Computed values

We ran r²SCAN+rVV10 with HSE06 band edges on a cubic Pd3Sn (100) contact on orthorhombic PdS2 (001) (remark: this method failed a lab check: a barrier's change between two metals on one substrate) and found that its electron barrier is 0.308 eV and its hole barrier is 0.598 eV.
We ran r²SCAN+rVV10 with HSE06 band edges on Rh (111) deposited on baddeleyite-structured HfO2 (111) and found that its electron barrier is 2.34 eV.
When Pm-3m FeCo(110) on R-3m NaHF2(01-12) is calculated with r²SCAN+rVV10 with HSE06 band edges (remark: this method failed a lab check: a barrier's change between two metals on one substrate), the electron barrier is 2.80 eV and the hole barrier is 6.61 eV.
When a cubic TiN (100) contact on cubic CdF2 (110) is calculated with r²SCAN+rVV10 with HSE06 band edges (remark: this method failed a lab check: a barrier's change between two metals on one substrate), the electron barrier is 0.136 eV and the hole barrier is 5.09 eV.
When a cubic Au (110) contact on orthorhombic YScO3 (001) is calculated with r²SCAN+rVV10 with HSE06 band edges (remark: this method failed a lab check: a barrier's change between two metals on one substrate), the electron barrier is 4.25 eV and the hole barrier is 2.06 eV.
We ran r²SCAN+rVV10 with HSE06 band edges on a hexagonal Ti (0001) contact on monoclinic BiVO4 (110) (remark: this method failed a lab check: a barrier's change between two metals on one substrate) and found that its electron barrier is 0.213 eV and its hole barrier is 2.93 eV.
We ran r²SCAN+rVV10 with HSE06 band edges on a tetragonal TiAl3 (101) contact on rhombohedral AlF3 (11-20) (remark: this method failed a lab check: a barrier's change between two metals on one substrate) and found that its electron barrier is 2.97 eV and its hole barrier is 7.77 eV.
We ran r²SCAN+rVV10 with HSE06 band edges on a tetragonal MoO2 (100) contact on hexagonal CdSe (10-10) (remark: this method failed a lab check: a barrier's change between two metals on one substrate) and found that its electron barrier is 0.547 eV and its hole barrier is 0.911 eV.
When monolayer WS2 on Cd(0001) is calculated with r²SCAN+rVV10 with HSE06 band edges (remark: this method failed a lab check: a barrier's change between two contacts, against spectra), the electron barrier is 0.307 eV and the hole barrier is 1.76 eV.
When a cubic Pd (100) contact on orthorhombic Sb2Se3 (100) is calculated with r²SCAN+rVV10 with HSE06 band edges (remark: this method failed a lab check: a barrier's change between two metals on one substrate), the electron barrier is 1.04 eV and the hole barrier is 0.297 eV.
When a cubic Cr (110) contact on cubic Cs2PbCl6 (110), lattice match 2 is calculated with r²SCAN+rVV10 with HSE06 band edges (remark: this method failed a lab check: a barrier's change between two metals on one substrate), the electron barrier is 0.465 eV and the hole barrier is 1.96 eV.
When R-3m PdCoO2(0001) on R-3c Cr2O3(0001) is calculated with r²SCAN+rVV10 with HSE06 band edges (remark: this method failed a lab check: a barrier's change between two metals on one substrate), the electron barrier is 1.76 eV and the hole barrier is 2.79 eV.
When the BaSi–Si (110) interface is calculated with r²SCAN with HSE06 band edges, the electron barrier is 0.471 eV and the hole barrier is 0.648 eV.
We ran r²SCAN+rVV10 with HSE06 band edges on a cubic NbN (100) contact on cubic ZnTe (100) (remark: this method failed a lab check: a barrier's change between two metals on one substrate) and found that its electron barrier is 0.808 eV and its hole barrier is 1.23 eV.
We ran r²SCAN+rVV10 with HSE06 band edges on Ta (110) deposited on BaO (001) and found that its electron barrier is -0.352 eV.
We ran r²SCAN with HSE06 band edges on the Ru–AlAs (110) interface (remark: this method failed a lab check: a barrier's change between two contacts on one III–V crystal; this method failed a lab check: a barrier's change between two nitrides or other such compounds on Si or Ge) and found that its electron barrier is 0.564 eV and its hole barrier is 1.43 eV.
When Pm-3m YbPd(111) on P63/mmc BN(0001) is calculated with r²SCAN+rVV10 with HSE06 band edges (remark: this method failed a lab check: a barrier's change between two metals on one substrate), the electron barrier is 1.70 eV and the hole barrier is 3.81 eV.
When the Hf0.9Si0.1O2/4H-SiC insulator-semiconductor interface is calculated with r²SCAN with hybrid band edges (remark: a learned potential made the glass; this method failed a lab check: barrier for electrons), the electron barrier is 1.10 eV.
We ran r²SCAN+rVV10 with HSE06 band edges on Zn (0001) deposited on MgO (001) and found that its electron barrier is 3.48 eV.
When a tetragonal MnIr (110) contact on trigonal CaCd2Sb2 (0001) is calculated with r²SCAN+rVV10 with HSE06 band edges (remark: this method failed a lab check: a barrier's change between two metals on one substrate), the electron barrier is 0.0825 eV and the hole barrier is 0.497 eV.
We ran r²SCAN+rVV10 with HSE06 band edges on Pd (111) deposited on Mg2SiO4 (100) and found that its electron barrier is 3.96 eV.
We ran r²SCAN+rVV10 with HSE06 band edges on monolayer α-In2Se3 (tetrahedral In down) on Ca2N (remark: the sheet didn't stay whole; this method failed a lab check: a barrier's change between two contacts, against spectra) and found that its electron barrier is 0.632 eV and its hole barrier is 0.906 eV.
We ran r²SCAN+rVV10 with HSE06 band edges on an orthorhombic Cu3Sn (100) contact on orthorhombic KO (111) (remark: this method failed a lab check: a barrier's change between two metals on one substrate) and found that its electron barrier is 3.30 eV and its hole barrier is 0.937 eV.
When Fm-3m Ag(100) on P-3m1 SrZn2As2(10-11) is calculated with r²SCAN+rVV10 with HSE06 band edges (remark: this method failed a lab check: a barrier's change between two metals on one substrate), the electron barrier is 0.721 eV and the hole barrier is 0.366 eV.
When an orthorhombic Y3Ge5 (010) contact on rhombohedral SbI3 (01-12) is calculated with r²SCAN+rVV10 with HSE06 band edges (remark: this method failed a lab check: a barrier's change between two metals on one substrate), the electron barrier is 0.816 eV and the hole barrier is 1.37 eV.
We ran r²SCAN+rVV10 with HSE06 band edges on Pm-3m HoMg(110) on P3221 SiO2(10-10) (remark: this method failed a lab check: a barrier's change between two metals on one substrate; 4f levels left out) and found that its electron barrier is 2.47 eV and its hole barrier is 5.39 eV.
When a trigonal SiTe2 (0001) contact on orthorhombic AlInN2 (100) [wurtzite (11-20)] is calculated with r²SCAN+rVV10 with HSE06 band edges (remark: this method failed a lab check: a barrier's change between two metals on one substrate), the electron barrier is 1.82 eV and the hole barrier is 0.698 eV.
We ran r²SCAN+rVV10 with HSE06 band edges on P63/mmc Co(0001) on R-3m YOF(0001) (remark: this method failed a lab check: a barrier's change between two metals on one substrate) and found that its electron barrier is 3.11 eV and its hole barrier is 3.55 eV.
We ran r²SCAN+rVV10 with HSE06 band edges on Cmcm CaAg(010) on 6H SiC(10-10) (remark: this method failed a lab check: a barrier's change between two metals on one substrate) and found that its electron barrier is 1.70 eV and its hole barrier is 1.21 eV.
When the Nb–SiGe (110) interface is calculated with r²SCAN with HSE06 band edges, the electron barrier is 0.596 eV and the hole barrier is 0.439 eV.
We ran r²SCAN+rVV10 with HSE06 band edges on the CoSi2 (110)/1L PdS2 junction (remark: the sheet didn't stay whole; this method failed a lab check: a barrier's change between two contacts, against spectra) and found that its electron barrier is 0.854 eV and its hole barrier is 1.38 eV.
We ran r²SCAN+rVV10 with HSE06 band edges on a hexagonal AuSn (10-10) contact on trigonal BaMg2P2 (10-11) (remark: this method failed a lab check: a barrier's change between two metals on one substrate) and found that its electron barrier is 0.705 eV and its hole barrier is 1.05 eV.